Relaxed structures from a DFT study of Al substituting for Si at the coincidence interface of tetragonal MoSi2(110) with bcc Ta(110)

They can include metastable forms and reference structures, such as a clean host or a free molecule. Learned potentials proposed many of the starting structures, and made any amorphous part.

A periodic cell (AlMo36Si71Ta56), relaxed in r2SCAN with the first 32 atoms held:
164
Lattice="-4.5389 7.8367 0 -9.0132 -7.8367 0 0 0 23.0665" pbc="T T T"
Ta -7.262 -4.161 19.727
Ta -6.916 -1.426 19.727
Ta -9.531 -0.243 19.727
Ta -9.186 2.493 19.727
Ta -10.165 -5.786 19.816
Ta -9.807 -2.971 19.803
Ta -4.37 -2.616 19.803
Ta -12.435 -1.868 19.816
Ta -1.448 -0.834 19.837
Ta -4.012 0.199 19.816
Ta -12.077 0.948 19.803
Ta -6.64 1.302 19.803
Ta -3.717 3.084 19.837
Ta -6.282 4.118 19.816
Si -9.293 -4.247 22.044
Si -4.885 -1.34 22.044
Si -11.562 -0.328 22.044
Si -7.155 2.578 22.044
Si -7.066 -5.446 22.104
Si -4.842 -4.059 22.104
Mo -7.089 -2.794 22.148
Si -9.336 -1.528 22.104
Si -7.111 -0.141 22.104
Si -2.608 -0.109 22.122
Mo -9.358 1.125 22.148
Si -2.557 2.359 22.122
Si -4.878 3.809 22.122
Si -4.826 6.277 22.122
Mo -9.31 -6.772 22.207
Mo -11.579 -2.854 22.207
Mo -4.868 1.185 22.207
Mo -7.137 5.104 22.207
Si -8.202 -6.077 1.319
Mo -10.458 -4.769 1.322
Mo -5.953 -4.752 1.289
Si -8.205 -3.464 1.299
Si -10.471 -2.159 1.32
Si -5.97 -2.122 1.298
Mo -12.728 -0.851 1.321
Mo -8.223 -0.834 1.289
Mo -3.717 -0.818 1.322
Si -10.475 0.455 1.299
Si -5.974 0.491 1.321
Si -1.451 0.474 1.332
Si -8.24 1.796 1.298
Si -3.713 1.776 1.331
Mo -5.987 3.101 1.322
Si -8.243 4.409 1.32
Si -3.72 4.393 1.332
Si -5.982 5.694 1.332
Mo -9.332 -6.712 3.579
Si -7.065 -5.398 3.58
Si -9.347 -4.105 3.578
Si -4.839 -4.107 3.575
Mo -11.6 -2.793 3.582
Mo -7.088 -2.79 3.571
Si -9.334 -1.479 3.578
Si -4.828 -1.481 3.582
Si -11.617 -0.186 3.578
Si -7.11 -0.19 3.58
Si -2.59 -0.187 3.58
Mo -9.354 1.123 3.57
Mo -4.844 1.125 3.58
Si -7.096 2.435 3.581
Si -2.571 2.438 3.58
Si -4.858 3.729 3.579
Mo -7.112 5.044 3.583
Si -4.84 6.357 3.58
Si -8.212 -6.064 5.846
Mo -10.467 -4.753 5.836
Mo -5.97 -4.763 5.812
Si -8.202 -3.438 5.846
Si -10.482 -2.146 5.846
Mo -12.734 -0.835 5.835
Mo -8.22 -0.834 5.842
Mo -3.705 -0.827 5.834
Si -10.47 0.477 5.847
Si -5.962 0.476 5.843
Si -1.434 0.481 5.842
Si -3.722 1.772 5.84
Mo -5.97 3.083 5.833
Si -3.704 4.398 5.842
Si -5.988 5.692 5.841
Si -5.969 -2.163 5.865
Si -8.253 1.781 5.863
Si -8.223 4.4 5.852
Mo -9.315 -6.721 8.101
Si -7.048 -5.411 8.128
Si -9.334 -4.119 8.105
Al -4.813 -4.075 8.129
Mo -11.592 -2.811 8.101
Mo -7.123 -2.774 8.136
Si -9.341 -1.507 8.128
Si -4.828 -1.467 8.105
Si -11.606 -0.199 8.105
Si -7.1 -0.164 8.127
Si -2.57 -0.179 8.092
Mo -9.358 1.081 8.134
Mo -4.848 1.142 8.1
Si -2.581 2.436 8.091
Si -7.097 2.451 8.099
Si -4.84 3.737 8.091
Mo -7.084 5.079 8.102
Si -4.846 6.356 8.091
Mo -10.446 -4.815 10.288
Mo -12.712 -0.895 10.29
Mo -8.218 -0.835 10.35
Mo -3.729 -0.762 10.291
Mo -5.994 3.146 10.288
Si -8.157 -6.206 10.445
Mo -5.967 -4.765 10.388
Si -8.204 -3.486 10.387
Si -10.425 -2.285 10.445
Si -5.967 -2.116 10.367
Si -10.467 0.427 10.393
Si -1.418 0.404 10.369
Si -6.024 0.619 10.441
Si -8.25 1.832 10.364
Si -3.741 1.853 10.367
Si -3.688 4.321 10.367
Si -8.287 4.536 10.443
Si -6.009 5.774 10.37
Ta -9.035 -7.745 12.679
Ta -8.68 -4.93 12.69
Ta -11.302 -3.826 12.677
Ta -2.884 -1.766 12.675
Ta -10.948 -1.014 12.69
Ta -5.514 -0.658 12.682
Ta -2.585 1.124 12.656
Ta -5.153 2.154 12.673
Ta -7.78 3.261 12.687
Ta -4.854 5.042 12.655
Ta -5.79 -3.381 12.77
Ta -8.401 -2.2 12.765
Ta -8.064 0.538 12.756
Ta -10.68 1.715 12.774
Ta -7.266 -4.192 15.098
Ta -9.847 -3.058 15.103
Ta -4.338 -2.528 15.102
Ta -6.921 -1.393 15.093
Ta -1.452 -0.835 15.088
Ta -9.534 -0.273 15.095
Ta -4.02 0.275 15.059
Ta -12.118 0.858 15.106
Ta -6.609 1.39 15.1
Ta -1.154 1.974 15.063
Ta -9.191 2.525 15.097
Ta -3.721 3.083 15.088
Ta -6.288 4.193 15.062
Ta -3.423 5.891 15.063
Ta -8.711 -5.018 17.39
Ta -5.785 -3.353 17.397
Ta -8.397 -2.233 17.396
Ta -2.883 -1.684 17.429
Ta -10.98 -1.1 17.39
Ta -5.471 -0.568 17.387
Ta -0.017 0.015 17.43
Ta -8.054 0.565 17.396
Ta -2.585 1.125 17.402
Ta -10.666 1.685 17.398
Ta -5.152 2.234 17.429
Ta -7.74 3.35 17.389
Ta -2.286 3.933 17.43
Ta -4.854 5.042 17.402

A periodic cell (AlMo36Si71Ta56), relaxed in r2SCAN with the first 32 atoms held:
164
Lattice="-4.5389 7.8367 0 -9.0132 -7.8367 0 0 0 23.0665" pbc="T T T"
Ta -7.262 -4.161 19.727
Ta -6.916 -1.426 19.727
Ta -9.531 -0.243 19.727
Ta -9.186 2.493 19.727
Ta -10.165 -5.786 19.816
Ta -9.807 -2.971 19.803
Ta -4.37 -2.616 19.803
Ta -12.435 -1.868 19.816
Ta -1.448 -0.834 19.837
Ta -4.012 0.199 19.816
Ta -12.077 0.948 19.803
Ta -6.64 1.302 19.803
Ta -3.717 3.084 19.837
Ta -6.282 4.118 19.816
Si -9.293 -4.247 22.044
Si -4.885 -1.34 22.044
Si -11.562 -0.328 22.044
Si -7.155 2.578 22.044
Si -7.066 -5.446 22.104
Si -4.842 -4.059 22.104
Mo -7.089 -2.794 22.148
Si -9.336 -1.528 22.104
Si -7.111 -0.141 22.104
Si -2.608 -0.109 22.122
Mo -9.358 1.125 22.148
Si -2.557 2.359 22.122
Si -4.878 3.809 22.122
Si -4.826 6.277 22.122
Mo -9.31 -6.772 22.207
Mo -11.579 -2.854 22.207
Mo -4.868 1.185 22.207
Mo -7.137 5.104 22.207
Si -8.204 -6.078 1.32
Mo -10.46 -4.769 1.322
Mo -5.956 -4.753 1.291
Si -8.208 -3.465 1.296
Si -10.474 -2.16 1.32
Si -5.972 -2.123 1.297
Mo -12.729 -0.851 1.322
Mo -8.224 -0.835 1.291
Mo -3.72 -0.818 1.321
Si -10.476 0.454 1.297
Si -5.976 0.49 1.321
Si -1.452 0.474 1.331
Si -8.241 1.796 1.298
Si -3.715 1.775 1.333
Mo -5.989 3.1 1.321
Si -8.245 4.408 1.321
Si -3.722 4.392 1.331
Si -5.984 5.693 1.333
Mo -9.333 -6.712 3.58
Si -7.068 -5.399 3.576
Si -9.352 -4.106 3.577
Si -4.841 -4.109 3.58
Mo -11.603 -2.794 3.582
Mo -7.091 -2.794 3.574
Si -9.338 -1.479 3.576
Si -4.83 -1.483 3.575
Si -11.621 -0.187 3.577
Si -7.111 -0.188 3.581
Si -2.592 -0.189 3.583
Mo -9.36 1.124 3.571
Mo -4.849 1.126 3.581
Si -7.098 2.436 3.581
Si -2.575 2.437 3.581
Si -4.863 3.729 3.582
Mo -7.115 5.039 3.581
Si -4.844 6.356 3.581
Si -8.22 -6.066 5.844
Mo -10.47 -4.752 5.835
Mo -5.96 -4.761 5.842
Si -8.208 -3.442 5.846
Si -5.986 -2.154 5.847
Si -10.488 -2.147 5.845
Mo -12.736 -0.834 5.836
Mo -8.232 -0.833 5.843
Mo -3.692 -0.825 5.803
Si -10.474 0.478 5.844
Si -1.442 0.478 5.844
Si -8.245 1.77 5.845
Si -3.727 1.772 5.843
Mo -5.983 3.083 5.835
Si -3.71 4.397 5.843
Si -5.994 5.689 5.842
Si -5.954 0.464 5.864
Si -8.239 4.409 5.863
Mo -9.335 -6.734 8.1
Si -7.082 -5.428 8.125
Si -9.348 -4.12 8.103
Si -4.848 -4.087 8.127
Mo -11.598 -2.807 8.101
Mo -7.124 -2.815 8.134
Si -9.35 -1.506 8.126
Al -4.86 -1.483 8.097
Si -11.613 -0.202 8.102
Si -7.116 -0.167 8.13
Si -2.605 -0.197 8.097
Mo -9.364 1.124 8.13
Mo -4.854 1.18 8.109
Si -7.114 2.447 8.105
Si -2.588 2.433 8.092
Si -4.849 3.736 8.093
Mo -7.087 5.037 8.107
Si -4.86 6.353 8.092
Mo -10.448 -4.811 10.288
Mo -5.961 -4.758 10.344
Mo -12.716 -0.892 10.286
Mo -8.24 -0.831 10.347
Mo -3.726 -0.753 10.335
Mo -6.011 3.147 10.297
Si -8.162 -6.203 10.445
Si -8.21 -3.485 10.39
Si -10.434 -2.284 10.445
Si -5.99 -2.096 10.382
Si -10.479 0.434 10.384
Si -1.421 0.405 10.366
Si -6.018 0.608 10.427
Si -8.25 1.818 10.385
Si -3.743 1.861 10.369
Si -3.695 4.323 10.369
Si -8.299 4.548 10.423
Si -6.012 5.771 10.371
Ta -9.024 -7.74 12.678
Ta -8.67 -4.925 12.688
Ta -11.299 -3.822 12.677
Ta -2.878 -1.758 12.683
Ta -10.939 -1.008 12.69
Ta -5.511 -0.653 12.694
Ta -2.575 1.129 12.66
Ta -5.145 2.156 12.677
Ta -7.772 3.266 12.68
Ta -4.851 5.045 12.656
Ta -5.78 -3.38 12.758
Ta -8.392 -2.197 12.764
Ta -8.052 0.54 12.763
Ta -10.661 1.721 12.763
Ta -7.259 -4.189 15.094
Ta -9.842 -3.055 15.103
Ta -4.336 -2.525 15.103
Ta -6.917 -1.391 15.096
Ta -1.444 -0.83 15.089
Ta -9.529 -0.27 15.095
Ta -4.014 0.278 15.066
Ta -12.11 0.863 15.104
Ta -6.603 1.394 15.102
Ta -1.147 1.978 15.062
Ta -9.185 2.528 15.093
Ta -3.716 3.086 15.088
Ta -6.285 4.197 15.061
Ta -3.417 5.895 15.062
Ta -8.708 -5.016 17.388
Ta -5.782 -3.352 17.396
Ta -8.395 -2.231 17.396
Ta -2.88 -1.682 17.429
Ta -10.977 -1.098 17.389
Ta -5.469 -0.567 17.39
Ta -0.014 0.017 17.43
Ta -8.052 0.567 17.397
Ta -2.582 1.127 17.403
Ta -10.664 1.687 17.396
Ta -5.15 2.236 17.43
Ta -7.738 3.352 17.388
Ta -2.284 3.936 17.429
Ta -4.851 5.045 17.401

A periodic cell (AlMo36Si71Ta56), relaxed in r2SCAN with the first 32 atoms held:
164
Lattice="-4.5389 7.8367 0 -9.0132 -7.8367 0 0 0 23.0665" pbc="T T T"
Ta -7.262 -4.161 19.727
Ta -6.916 -1.426 19.727
Ta -9.531 -0.243 19.727
Ta -9.186 2.493 19.727
Ta -10.165 -5.786 19.816
Ta -9.807 -2.971 19.803
Ta -4.37 -2.616 19.803
Ta -12.435 -1.868 19.816
Ta -1.448 -0.834 19.837
Ta -4.012 0.199 19.816
Ta -12.077 0.948 19.803
Ta -6.64 1.302 19.803
Ta -3.717 3.084 19.837
Ta -6.282 4.118 19.816
Si -9.293 -4.247 22.044
Si -4.885 -1.34 22.044
Si -11.562 -0.328 22.044
Si -7.155 2.578 22.044
Si -7.066 -5.446 22.104
Si -4.842 -4.059 22.104
Mo -7.089 -2.794 22.148
Si -9.336 -1.528 22.104
Si -7.111 -0.141 22.104
Si -2.608 -0.109 22.122
Mo -9.358 1.125 22.148
Si -2.557 2.359 22.122
Si -4.878 3.809 22.122
Si -4.826 6.277 22.122
Mo -9.31 -6.772 22.207
Mo -11.579 -2.854 22.207
Mo -4.868 1.185 22.207
Mo -7.137 5.104 22.207
Si -8.204 -6.077 1.321
Mo -10.459 -4.768 1.321
Mo -5.954 -4.752 1.29
Si -8.207 -3.464 1.297
Si -10.473 -2.159 1.321
Si -5.971 -2.122 1.297
Mo -12.728 -0.85 1.321
Mo -8.223 -0.833 1.29
Mo -3.719 -0.816 1.323
Si -10.476 0.455 1.297
Si -5.974 0.492 1.32
Si -1.451 0.475 1.333
Si -8.24 1.797 1.297
Si -3.713 1.777 1.332
Mo -5.988 3.101 1.323
Si -8.243 4.41 1.32
Si -3.721 4.394 1.333
Si -5.982 5.695 1.333
Mo -9.331 -6.713 3.581
Si -7.067 -5.396 3.577
Si -9.349 -4.103 3.581
Si -4.841 -4.106 3.576
Mo -11.604 -2.789 3.581
Mo -7.087 -2.791 3.57
Si -9.336 -1.478 3.576
Si -4.827 -1.481 3.577
Si -11.62 -0.185 3.579
Si -7.111 -0.188 3.576
Si -2.589 -0.186 3.585
Mo -9.358 1.127 3.572
Mo -4.845 1.127 3.584
Si -7.097 2.439 3.578
Si -2.574 2.44 3.579
Si -4.86 3.734 3.585
Mo -7.114 5.045 3.581
Si -4.841 6.359 3.584
Si -8.212 -6.061 5.847
Mo -10.447 -4.738 5.805
Mo -5.951 -4.749 5.845
Si -8.202 -3.437 5.848
Si -10.482 -2.141 5.845
Si -5.977 -2.147 5.844
Mo -12.737 -0.832 5.835
Mo -8.222 -0.831 5.843
Mo -3.713 -0.838 5.836
Si -10.47 0.482 5.846
Si -5.966 0.478 5.844
Si -8.245 1.772 5.846
Si -3.734 1.77 5.847
Mo -5.987 3.088 5.834
Si -8.232 4.398 5.843
Si -5.992 5.693 5.842
Si -1.442 0.498 5.861
Si -3.697 4.388 5.862
Mo -9.287 -6.741 8.109
Si -7.07 -5.419 8.125
Si -9.357 -4.129 8.108
Si -4.836 -4.081 8.122
Mo -11.591 -2.761 8.109
Mo -7.093 -2.797 8.129
Si -9.338 -1.504 8.125
Si -4.844 -1.471 8.103
Si -11.603 -0.195 8.105
Si -7.111 -0.163 8.123
Si -2.583 -0.188 8.092
Mo -9.356 1.13 8.13
Mo -4.886 1.125 8.106
Al -2.601 2.426 8.093
Si -7.112 2.451 8.104
Si -4.854 3.732 8.097
Mo -7.123 5.062 8.101
Si -4.856 6.355 8.095
Mo -10.414 -4.808 10.338
Mo -5.947 -4.75 10.341
Mo -12.71 -0.897 10.297
Mo -8.219 -0.833 10.342
Mo -3.736 -0.777 10.29
Si -1.43 0.419 10.35
Mo -6.01 3.152 10.293
Si -8.143 -6.207 10.447
Si -8.188 -3.484 10.384
Si -10.423 -2.277 10.442
Si -5.973 -2.1 10.382
Si -10.462 0.43 10.385
Si -6.021 0.619 10.446
Si -8.244 1.819 10.382
Si -3.744 1.849 10.372
Si -3.682 4.311 10.351
Si -8.29 4.537 10.444
Si -6.011 5.778 10.372
Ta -9.043 -7.745 12.673
Ta -8.678 -4.931 12.693
Ta -11.312 -3.832 12.683
Ta -2.885 -1.769 12.676
Ta -10.955 -1.014 12.69
Ta -5.516 -0.662 12.687
Ta -2.592 1.113 12.659
Ta -5.153 2.153 12.677
Ta -7.783 3.257 12.688
Ta -4.856 5.039 12.652
Ta -5.797 -3.388 12.76
Ta -8.409 -2.201 12.761
Ta -8.062 0.531 12.76
Ta -10.671 1.714 12.762
Ta -7.266 -4.195 15.095
Ta -9.848 -3.061 15.101
Ta -4.342 -2.532 15.101
Ta -6.924 -1.397 15.094
Ta -1.454 -0.837 15.088
Ta -9.537 -0.277 15.094
Ta -4.023 0.271 15.064
Ta -12.119 0.857 15.101
Ta -6.61 1.388 15.102
Ta -1.155 1.972 15.065
Ta -9.192 2.521 15.094
Ta -3.724 3.08 15.09
Ta -6.29 4.191 15.061
Ta -3.425 5.889 15.061
Ta -8.711 -5.02 17.389
Ta -5.786 -3.356 17.396
Ta -8.398 -2.235 17.396
Ta -2.884 -1.686 17.429
Ta -10.981 -1.102 17.388
Ta -5.473 -0.571 17.389
Ta -0.018 0.014 17.429
Ta -8.055 0.563 17.396
Ta -2.585 1.123 17.403
Ta -10.667 1.683 17.396
Ta -5.153 2.233 17.43
Ta -7.742 3.348 17.389
Ta -2.287 3.932 17.429
Ta -4.855 5.042 17.402

A periodic cell (AlMo36Si71Ta56), relaxed in r2SCAN with the first 32 atoms held:
164
Lattice="-4.5389 7.8367 0 -9.0132 -7.8367 0 0 0 23.0665" pbc="T T T"
Ta -7.262 -4.161 19.727
Ta -6.916 -1.426 19.727
Ta -9.531 -0.243 19.727
Ta -9.186 2.493 19.727
Ta -10.165 -5.786 19.816
Ta -9.807 -2.971 19.803
Ta -4.37 -2.616 19.803
Ta -12.435 -1.868 19.816
Ta -1.448 -0.834 19.837
Ta -4.012 0.199 19.816
Ta -12.077 0.948 19.803
Ta -6.64 1.302 19.803
Ta -3.717 3.084 19.837
Ta -6.282 4.118 19.816
Si -9.293 -4.247 22.044
Si -4.885 -1.34 22.044
Si -11.562 -0.328 22.044
Si -7.155 2.578 22.044
Si -7.066 -5.446 22.104
Si -4.842 -4.059 22.104
Mo -7.089 -2.794 22.148
Si -9.336 -1.528 22.104
Si -7.111 -0.141 22.104
Si -2.608 -0.109 22.122
Mo -9.358 1.125 22.148
Si -2.557 2.359 22.122
Si -4.878 3.809 22.122
Si -4.826 6.277 22.122
Mo -9.31 -6.772 22.207
Mo -11.579 -2.854 22.207
Mo -4.868 1.185 22.207
Mo -7.137 5.104 22.207
Si -8.207 -6.079 1.319
Mo -10.464 -4.77 1.322
Mo -5.958 -4.753 1.291
Si -8.211 -3.465 1.295
Si -10.477 -2.16 1.319
Si -5.975 -2.123 1.297
Mo -12.733 -0.852 1.323
Mo -8.227 -0.835 1.291
Mo -3.723 -0.818 1.323
Si -10.48 0.453 1.296
Si -5.978 0.49 1.319
Si -1.455 0.473 1.33
Si -8.244 1.795 1.297
Si -3.718 1.775 1.331
Mo -5.992 3.1 1.323
Si -8.248 4.409 1.319
Si -3.725 4.391 1.33
Si -5.987 5.693 1.331
Mo -9.34 -6.714 3.581
Si -7.074 -5.399 3.576
Si -9.358 -4.107 3.575
Si -4.849 -4.109 3.577
Mo -11.61 -2.795 3.581
Mo -7.096 -2.795 3.57
Si -9.343 -1.481 3.576
Si -4.835 -1.483 3.577
Si -11.627 -0.188 3.576
Si -7.118 -0.19 3.577
Si -2.599 -0.19 3.58
Mo -9.366 1.124 3.57
Mo -4.853 1.123 3.583
Si -7.105 2.435 3.579
Si -2.582 2.436 3.579
Si -4.869 3.728 3.581
Mo -7.123 5.042 3.583
Si -4.851 6.354 3.579
Si -8.226 -6.066 5.842
Mo -10.481 -4.756 5.83
Mo -5.963 -4.757 5.839
Si -8.214 -3.441 5.843
Si -10.496 -2.149 5.841
Si -5.986 -2.149 5.843
Mo -12.748 -0.838 5.833
Mo -8.236 -0.833 5.84
Mo -3.722 -0.837 5.838
Si -10.482 0.478 5.843
Si -5.976 0.475 5.85
Si -1.45 0.476 5.84
Si -8.257 1.768 5.849
Si -3.739 1.768 5.844
Mo -5.992 3.082 5.836
Si -3.72 4.394 5.841
Si -6.007 5.686 5.844
Si -8.244 4.391 5.851
Mo -9.339 -6.734 8.09
Si -7.088 -5.427 8.118
Si -9.352 -4.12 8.095
Si -4.861 -4.074 8.146
Mo -11.612 -2.813 8.092
Mo -7.124 -2.806 8.081
Si -9.362 -1.506 8.115
Si -4.844 -1.468 8.105
Si -11.623 -0.201 8.096
Si -7.117 -0.179 8.143
Si -2.589 -0.186 8.092
Mo -9.372 1.126 8.119
Mo -4.866 1.144 8.101
Si -7.126 2.447 8.107
Si -2.597 2.431 8.089
Si -4.861 3.729 8.094
Mo -7.13 5.052 8.104
Si -4.868 6.348 8.088
Mo -10.449 -4.812 10.277
Mo -5.975 -4.788 10.344
Mo -12.727 -0.9 10.279
Mo -8.295 -0.812 10.338
Mo -3.714 -0.754 10.292
Mo -6.019 3.139 10.294
Si -8.172 -6.206 10.435
Si -8.204 -3.475 10.368
Si -10.441 -2.291 10.435
Al -6.018 -2.067 10.364
Si -10.501 0.429 10.367
Si -1.422 0.398 10.369
Si -8.268 1.818 10.39
Si -3.744 1.848 10.364
Si -3.698 4.313 10.37
Si -6.021 5.762 10.367
Si -6.025 0.601 10.469
Si -8.32 4.54 10.465
Ta -9.009 -7.736 12.672
Ta -8.646 -4.922 12.678
Ta -11.282 -3.819 12.671
Ta -8.333 -2.196 12.749
Ta -2.867 -1.756 12.682
Ta -10.914 -1.015 12.682
Ta -5.461 -0.636 12.74
Ta -2.565 1.138 12.66
Ta -5.123 2.174 12.682
Ta -7.739 3.257 12.698
Ta -4.841 5.055 12.655
Ta -5.73 -3.394 12.774
Ta -8.006 0.53 12.768
Ta -10.629 1.706 12.757
Ta -10.143 -5.854 15.057
Ta -7.243 -4.192 15.09
Ta -9.824 -3.055 15.093
Ta -4.316 -2.524 15.113
Ta -12.413 -1.937 15.058
Ta -6.898 -1.393 15.11
Ta -1.428 -0.827 15.088
Ta -9.51 -0.273 15.092
Ta -3.993 0.284 15.078
Ta -12.094 0.861 15.097
Ta -6.585 1.395 15.111
Ta -9.17 2.525 15.098
Ta -3.699 3.094 15.091
Ta -6.265 4.201 15.07
Ta -9.018 -7.817 17.427
Ta -8.7 -5.015 17.387
Ta -11.287 -3.899 17.428
Ta -5.775 -3.352 17.399
Ta -8.388 -2.231 17.396
Ta -2.87 -1.681 17.433
Ta -10.968 -1.097 17.387
Ta -5.46 -0.564 17.396
Ta -8.046 0.568 17.398
Ta -2.571 1.129 17.404
Ta -10.657 1.687 17.396
Ta -5.14 2.24 17.433
Ta -7.729 3.352 17.39
Ta -4.841 5.047 17.403

A periodic cell (AlMo36Si71Ta56), relaxed in r2SCAN with the first 32 atoms held:
164
Lattice="-4.5389 7.8367 0 -9.0132 -7.8367 0 0 0 23.0665" pbc="T T T"
Ta -7.262 -4.161 19.727
Ta -6.916 -1.426 19.727
Ta -9.531 -0.243 19.727
Ta -9.186 2.493 19.727
Ta -10.165 -5.786 19.816
Ta -9.807 -2.971 19.803
Ta -4.37 -2.616 19.803
Ta -12.435 -1.868 19.816
Ta -1.448 -0.834 19.837
Ta -4.012 0.199 19.816
Ta -12.077 0.948 19.803
Ta -6.64 1.302 19.803
Ta -3.717 3.084 19.837
Ta -6.282 4.118 19.816
Si -9.293 -4.247 22.044
Si -4.885 -1.34 22.044
Si -11.562 -0.328 22.044
Si -7.155 2.578 22.044
Si -7.066 -5.446 22.104
Si -4.842 -4.059 22.104
Mo -7.089 -2.794 22.148
Si -9.336 -1.528 22.104
Si -7.111 -0.141 22.104
Si -2.608 -0.109 22.122
Mo -9.358 1.125 22.148
Si -2.557 2.359 22.122
Si -4.878 3.809 22.122
Si -4.826 6.277 22.122
Mo -9.31 -6.772 22.207
Mo -11.579 -2.854 22.207
Mo -4.868 1.185 22.207
Mo -7.137 5.104 22.207
Si -8.209 -6.079 1.319
Mo -10.465 -4.77 1.323
Mo -5.959 -4.754 1.292
Si -8.212 -3.465 1.296
Si -10.478 -2.161 1.319
Si -5.977 -2.124 1.297
Mo -12.734 -0.852 1.323
Mo -8.229 -0.835 1.291
Mo -3.725 -0.819 1.323
Si -10.481 0.453 1.296
Si -5.98 0.49 1.319
Si -1.457 0.473 1.33
Si -8.246 1.795 1.297
Si -3.72 1.775 1.331
Mo -5.994 3.1 1.323
Si -8.249 4.409 1.319
Si -3.727 4.391 1.33
Si -5.989 5.693 1.331
Mo -9.343 -6.714 3.581
Si -7.077 -5.399 3.575
Si -9.36 -4.107 3.576
Si -4.851 -4.109 3.577
Mo -11.613 -2.796 3.581
Mo -7.099 -2.795 3.573
Si -9.347 -1.481 3.574
Si -4.838 -1.484 3.579
Si -11.63 -0.189 3.575
Si -7.121 -0.191 3.575
Si -2.603 -0.191 3.582
Mo -9.368 1.123 3.573
Mo -4.856 1.123 3.581
Si -7.108 2.435 3.579
Si -2.584 2.436 3.578
Si -4.873 3.727 3.582
Mo -7.126 5.042 3.582
Si -4.854 6.354 3.578
Si -8.231 -6.067 5.841
Mo -10.481 -4.755 5.83
Mo -5.969 -4.754 5.842
Si -8.216 -3.441 5.845
Si -10.501 -2.15 5.84
Mo -12.752 -0.837 5.832
Mo -8.24 -0.837 5.843
Mo -3.725 -0.84 5.837
Si -10.486 0.479 5.842
Si -5.979 0.475 5.844
Si -1.455 0.476 5.84
Si -3.742 1.769 5.842
Mo -5.998 3.084 5.836
Si -8.246 4.393 5.849
Si -3.725 4.393 5.841
Si -6.012 5.685 5.843
Si -5.989 -2.151 5.851
Si -8.259 1.77 5.851
Mo -9.341 -6.733 8.091
Si -7.094 -5.425 8.118
Si -9.362 -4.122 8.097
Si -4.855 -4.082 8.126
Mo -11.615 -2.814 8.089
Mo -7.11 -2.803 8.128
Si -9.368 -1.511 8.113
Si -4.863 -1.461 8.125
Si -11.629 -0.203 8.094
Si -7.135 -0.175 8.125
Si -2.596 -0.189 8.094
Mo -9.386 1.129 8.122
Mo -4.857 1.145 8.066
Si -7.12 2.436 8.131
Si -2.606 2.426 8.087
Si -4.868 3.73 8.099
Mo -7.141 5.052 8.101
Si -4.873 6.347 8.086
Mo -10.475 -4.825 10.273
Mo -5.985 -4.747 10.337
Mo -12.734 -0.898 10.275
Mo -8.294 -0.855 10.329
Mo -3.723 -0.794 10.298
Mo -6.031 3.192 10.315
Si -8.183 -6.207 10.434
Si -8.245 -3.489 10.371
Si -10.457 -2.295 10.432
Si -6.023 -2.078 10.417
Si -10.516 0.431 10.363
Si -1.433 0.394 10.368
Al -6.059 0.59 10.41
Si -8.305 1.815 10.402
Si -3.782 1.828 10.367
Si -3.701 4.307 10.375
Si -6.017 5.762 10.361
Si -8.322 4.534 10.455
Ta -9.004 -7.734 12.669
Ta -8.636 -4.926 12.678
Ta -11.266 -3.814 12.672
Ta -8.336 -2.203 12.749
Ta -2.845 -1.76 12.687
Ta -10.902 -1.005 12.677
Ta -5.449 -0.665 12.733
Ta -2.564 1.137 12.655
Ta -10.606 1.714 12.745
Ta -5.11 2.182 12.702
Ta -7.729 3.258 12.697
Ta -4.822 5.062 12.665
Ta -5.728 -3.394 12.772
Ta -7.988 0.524 12.762
Ta -10.137 -5.856 15.057
Ta -7.235 -4.193 15.091
Ta -9.817 -3.056 15.097
Ta -4.31 -2.526 15.112
Ta -12.404 -1.934 15.059
Ta -6.891 -1.393 15.102
Ta -1.42 -0.828 15.091
Ta -9.503 -0.274 15.089
Ta -3.985 0.282 15.076
Ta -12.086 0.864 15.095
Ta -6.576 1.393 15.107
Ta -9.161 2.522 15.099
Ta -3.691 3.094 15.089
Ta -6.258 4.199 15.074
Ta -9.014 -7.817 17.428
Ta -8.696 -5.015 17.386
Ta -11.284 -3.898 17.428
Ta -5.772 -3.352 17.399
Ta -8.384 -2.23 17.394
Ta -2.867 -1.681 17.433
Ta -10.965 -1.096 17.387
Ta -5.457 -0.566 17.396
Ta -8.041 0.569 17.396
Ta -2.567 1.129 17.403
Ta -10.653 1.688 17.395
Ta -5.137 2.239 17.432
Ta -7.726 3.354 17.391
Ta -4.838 5.048 17.405
